First-principles data

With RPBE on rescaled rev-vdW-DF2 geometries, we obtain for Ge in place of one Mo atom 0.6 Å below the Si-terminated Mo3Si(110) surface (remark: the same calculation in rev-vdW-DF2 missed its lab check on pure metals) a substitution energy E_sub (Ge on the Mo site, elemental solid reference states) of 1.06 eV and an E_seg (vs. equivalent site 4.1 Å deep, negative when this site is preferred) of -0.63 eV. Calculations on substitutional Al at a site 4.2 Å below the Ru(0001) surface with RPBE on rescaled rev-vdW-DF2 geometries (remark: the same calculation in rev-vdW-DF2 missed its lab check on pure metals) yield a substitution energy E_sub (Al on the Ru site, elemental solid reference states) of -0.64 eV. With BEEF-vdW on rescaled rev-vdW-DF2 geometries, we obtain for substitutional Sn at the Nb site 1.2 Å below the Si-terminated NbSi2(10-12) surface (off-site relaxation of Sn) (remark: the same calculation in rev-vdW-DF2 missed its lab check on pure metals) a formation energy of substitutional Sn on the Nb site (relative to bulk solid α-Sn and Nb) of 1.72 eV and an E_seg (vs. equivalent site 4.1 Å deep, negative when this site is preferred) of -3.01 eV. Calculations on substitutional Ir at a site 4.1 Å below the Cu(111) surface with rev-vdW-DF2 (remark: this method missed its lab check on pure metals) yield a substitution energy E_sub (Ir on the Cu site, elemental solid reference states) of 0.23 eV. Calculations on boron replacing one host atom in the outermost plane of the iridium (100) surface (off-site relaxation of B) with RPBE on rescaled rev-vdW-DF2 geometries (remark: the same calculation in rev-vdW-DF2 missed its lab check on pure metals; the real surface reconstructs, unlike this one) yield a ΔE for host + BH3(g) → host with B in place of one Ir + 3/2 H2(g) + Ir(s) of -1.16 eV and an E_seg (vs. equivalent site 3.8 Å deep, negative when this site is preferred) of -1.81 eV. With BEEF-vdW on rescaled rev-vdW-DF2 geometries, we obtain for a single Ir_Si defect 6.1 Å beneath the Si-terminated CoSi2(111) surface (remark: the same calculation in rev-vdW-DF2 missed its lab check on pure metals; the thin clean slab is slightly more stable with its upper planes slid) a substitution energy E_sub (Ir on the Si site, elemental solid reference states) of 0.36 eV. With BEEF-vdW on rescaled rev-vdW-DF2 geometries, we obtain for one arsenic atom incorporated in MnP-type RhSi at the silicon lattice site 4.2 Å below the (011) surface terminated by silicon (axes chosen so that b < a < c) (remark: the same calculation in rev-vdW-DF2 missed its lab check on pure metals) a ΔE for host + AsH3(g) → host with As in place of one Si + 3/2 H2(g) + Si(s) of 0.04 eV. Calculations on Al-terminated Al3Ti(110) with one Al atom in the surface plane replaced by Mg with r2SCAN+rVV10 on rescaled rev-vdW-DF2 geometries (remark: the same calculation in rev-vdW-DF2 missed its lab check on pure metals) yield a substitution energy E_sub (Mg on the Al site, elemental solid reference states) of 0.40 eV and an E_seg (vs. equivalent site 5.4 Å deep, negative when this site is preferred) of -0.80 eV. Calculations on Mo in place of one Si atom 0.6 Å below the Si-terminated hexagonal MoSi2(10-11) surface with RPBE on rescaled rev-vdW-DF2 geometries (remark: the same calculation in rev-vdW-DF2 missed its lab check on pure metals) yield a substitution energy E_sub (Mo on the Si site, elemental solid reference states) of 1.54 eV and an E_seg (vs. equivalent site 4.5 Å deep, negative when this site is preferred) of -0.70 eV. Calculations on Hf in place of one Ta atom 2.2 Å below the Ta(110) surface with r2SCAN+rVV10 on rescaled rev-vdW-DF2 geometries (remark: the same calculation in rev-vdW-DF2 missed its lab check on pure metals) yield a substitution energy E_sub (Hf on the Ta site, elemental solid reference states) of 0.40 eV and an E_seg (vs. equivalent site 4.6 Å deep, negative when this site is preferred) of 0.00 eV. With BEEF-vdW on rescaled rev-vdW-DF2 geometries, we obtain for Ge in place of one Al atom 1.1 Å below the Al-terminated Al3Ta(110) surface (remark: the same calculation in rev-vdW-DF2 missed its lab check on pure metals) a substitution energy E_sub (Ge on the Al site, elemental solid reference states) of 0.30 eV and an E_seg (vs. equivalent site 4.0 Å deep, negative when this site is preferred) of -0.22 eV. With r2SCAN+rVV10 on rescaled rev-vdW-DF2 geometries, we obtain for tungsten replacing one host atom in the outermost plane of the rhodium (100) surface (remark: the same calculation in rev-vdW-DF2 missed its lab check on pure metals) a substitution energy E_sub (W on the Rh site, elemental solid reference states) of -0.08 eV and an E_seg (vs. equivalent site 3.7 Å deep, negative when this site is preferred) of 0.76 eV. With r2SCAN+rVV10 on rescaled rev-vdW-DF2 geometries, we obtain for Ru in place of one Mo atom in the top plane of the stepped Mo(321) surface (remark: the same calculation in rev-vdW-DF2 missed its lab check on pure metals) a substitution energy E_sub (Ru on the Mo site, elemental solid reference states) of -0.25 eV and an E_seg (vs. equivalent site 4.0 Å deep, negative when this site is preferred) of -0.78 eV. Calculations on a single Zr-for-Ni substitution 2.1 Å under the mixed Al–Ni termination of NiAl(110) with RPBE on rescaled rev-vdW-DF2 geometries (remark: the same calculation in rev-vdW-DF2 missed its lab check on pure metals) yield an energy to replace one nickel atom with zirconium, using solid zirconium and ferromagnetic solid nickel as reservoirs of 1.91 eV and an E_seg (vs. equivalent site 4.2 Å deep, negative when this site is preferred) of -0.42 eV. With r2SCAN+rVV10 on rescaled rev-vdW-DF2 geometries, we obtain for Pt in place of one Al atom in the top plane of the Al-terminated γ-TiAl(110) surface (indices of the four-atom cell) (remark: the same calculation in rev-vdW-DF2 missed its lab check on pure metals; the slab may have a lower magnetic state) a substitution energy E_sub (Pt on the Al site, elemental solid reference states) of -1.09 eV and an E_seg (vs. equivalent site 5.5 Å deep, negative when this site is preferred) of 0.10 eV. With RPBE on rescaled rev-vdW-DF2 geometries, we obtain for a single F-for-Sc substitution 0.2 Å under the mixed Al–Sc termination of Al3Sc(111) (off-site relaxation of F) (remark: the same calculation in rev-vdW-DF2 missed its lab check on pure metals) an E_f(F_Sc) vs. HF(g) − 0.5 H2(g) and solid Sc of 0.78 eV and an E_seg (vs. equivalent site 4.9 Å deep, negative when this site is preferred) of -1.79 eV. Calculations on a single Ru-for-Si substitution 4.4 Å under the mixed Co–Si termination of CoSi(100) with r2SCAN+rVV10 on rescaled rev-vdW-DF2 geometries (remark: the same calculation in rev-vdW-DF2 missed its lab check on pure metals; the slab may have a lower magnetic state; the clean slab may be magnetic) yield a substitution energy E_sub (Ru on the Si site, elemental solid reference states) of 2.99 eV. Calculations on Ir in place of one Ti atom 4.7 Å below the Si-terminated C54-TiSi2(111) surface (axes a < b < c) with rev-vdW-DF2 (remark: this method missed its lab check on pure metals; the clean surface is partly reconstructed) yield a substitution energy E_sub (Ir on the Ti site, elemental solid reference states) of 1.02 eV. With rev-vdW-DF2, we obtain for substitutional P at a site 2.3 Å below the Pd(111) surface (off-site relaxation of P) (remark: this method missed its lab check on pure metals) a ΔE for host + PH3(g) → host with P in place of one Pd + 3/2 H2(g) + Pd(s) of -1.51 eV and an E_seg (vs. equivalent site 4.5 Å deep, negative when this site is preferred) of -0.23 eV. With BEEF-vdW on rescaled rev-vdW-DF2 geometries, we obtain for the Ti5Si3(0001) slab with one B atom substituted at the Si site 5.1 Å below its Si/Ti-terminated surface (remark: the same calculation in rev-vdW-DF2 missed its lab check on pure metals) a ΔE for host + BH3(g) → host with B in place of one Si + 3/2 H2(g) + Si(s) of 0.32 eV. Calculations on a single N-for-Ir substitution 4.4 Å under the mixed Al–Ir termination of IrAl(110) (off-site relaxation of N) with r2SCAN+rVV10 on rescaled rev-vdW-DF2 geometries (remark: the same calculation in rev-vdW-DF2 missed its lab check on pure metals) yield a ΔE for host + NH3(g) → host with N in place of one Ir + 3/2 H2(g) + Ir(s) of 4.15 eV. With RPBE on rescaled rev-vdW-DF2 geometries, we obtain for Ga in place of one Zr atom 1.1 Å below the Si-terminated ZrSi2(021) surface (axes c < a < b, Ga relaxes off the site) (remark: the same calculation in rev-vdW-DF2 missed its lab check on pure metals) a ΔE for host + GaH3(g) → host with Ga in place of one Zr + 3/2 H2(g) + Zr(s) of 1.52 eV. With rev-vdW-DF2, we obtain for Hf in place of one Co atom 1.9 Å below the ferromagnetic Co(0001) surface (remark: this method missed its lab check on pure metals) an energy to replace one cobalt atom with hafnium, using solid hafnium and ferromagnetic solid cobalt as reservoirs of -0.10 eV and an E_seg (vs. equivalent site 4.0 Å deep, negative when this site is preferred) of -0.08 eV. Calculations on the Si-terminated tetragonal WSi2(112) surface with one Si atom at 4.4 Å depth replaced by H (H sits at the side of the vacancy, whose formation is included) with BEEF-vdW on rescaled rev-vdW-DF2 geometries (remark: the same calculation in rev-vdW-DF2 missed its lab check on pure metals) yield a substitution energy (H taken from gaseous ½ H2, Si returned to solid Si) of 2.45 eV. Calculations on Zn in place of one Al atom 4.1 Å below the Al/Co-terminated CoAl(110) surface with rev-vdW-DF2 (remark: this method missed its lab check on pure metals) yield a substitution energy E_sub (Zn on the Al site, elemental solid reference states) of 1.21 eV. With r2SCAN+rVV10 on rescaled rev-vdW-DF2 geometries, we obtain for a single Al_Si defect 2.7 Å beneath the Si-terminated IrSi(011) surface (axes chosen so that b < a < c) (remark: the same calculation in rev-vdW-DF2 missed its lab check on pure metals) a substitution energy E_sub (Al on the Si site, elemental solid reference states) of 0.06 eV and an E_seg (vs. equivalent site 4.5 Å deep, negative when this site is preferred) of -0.25 eV. Calculations on Ru-for-Ir substitution in amorphous Ir45Ta55 (site average) with PBEsol on r2SCAN geometries (remark: not checked against measurements; a learned potential made the glass; only 2 sites gave a value) yield an energy of substitution with Ru and Ir chemical potentials taken from the bulk elements of 0.50 eV. With r2SCAN+rVV10 on rescaled rev-vdW-DF2 geometries, we obtain for Ir in place of one Ni atom 0.3 Å below the Ni/Si-terminated NiSi(111) surface (axes b < a < c) (remark: the same calculation in rev-vdW-DF2 missed its lab check on pure metals) an energy to replace one nickel atom with iridium, using solid iridium and ferromagnetic solid nickel as reservoirs of -0.70 eV and an E_seg (vs. equivalent site 4.0 Å deep, negative when this site is preferred) of -0.27 eV. Calculations on H in place of one Si atom in the top plane of the Si-terminated NiSi2(111) surface (H sits at the side of the vacancy, whose formation is included) with BEEF-vdW on rescaled rev-vdW-DF2 geometries (remark: the same calculation in rev-vdW-DF2 missed its lab check on pure metals; metastable, as the impurity lies lower away from the site) yield a substitution energy (H taken from gaseous ½ H2, Si returned to solid Si) of 0.96 eV and an E_seg (vs. equivalent site 4.6 Å deep, negative when this site is preferred) of -0.21 eV. Calculations on F-substituted RuAl(110) (one Al replaced in the terminating Al/Ru plane) (off-site relaxation of F) with r2SCAN+rVV10 on rescaled rev-vdW-DF2 geometries (remark: the same calculation in rev-vdW-DF2 missed its lab check on pure metals; the slab may have a lower magnetic state) yield an E_f(F_Al) vs. HF(g) − 0.5 H2(g) and solid Al of 2.19 eV and an E_seg (vs. equivalent site 4.2 Å deep, negative when this site is preferred) of -3.73 eV. With DFT (r2SCAN), we obtain for Y-for-Ti substitution in amorphous Ti42C17N41 (site average) (remark: not checked against measurements; a learned potential made the glass) an energy of substitution with Y and Ti chemical potentials taken from the bulk elements of 1.27 eV. With PBEsol on r2SCAN geometries, we obtain for Ir on Ta's site in amorphous Ni50Ta50 (mean over sites) (remark: not checked against measurements; a learned potential made the glass; only 2 sites gave a value) an energy of substitution with Ir and Ta chemical potentials taken from the bulk elements of -1.05 eV.